First-principles data

Q: What does rVV10 give for Bi4SOSe2Cl4 (Cm, monoclinic) (uniaxial [001] strain of +4.5%)?
A: The theoretical minimum direct band gap is 1.518 eV.